Computed values

Formula; Case; Method; Remark; +2/+1 CTL referenced to the VBM of amorphous Al2O3 [eV]
oxygen vacancy near the a-Al2O3/a-SiO2 interface; 2.1 Å into the amorphous Al2O3 from interface 1; r2SCAN meta-GGA; "one site in one model; a metastable level in HSE06; an unsure charge correction; a lower structure may be missing; the same calculation in HSE06 missed its lab check"; 3.42